Computed values

- Ho4Ni4Ga16H (space group Cm), no spin: r2SCAN theoretical density 8.31 g/cc, density of states at the Fermi level 0.232 per eV per atom
- triclinic Co8InO16P3F4 (space group P1): r²SCAN+U theoretical density 4.56 g/cc, E_compound − E_competing phases 109 meV/atom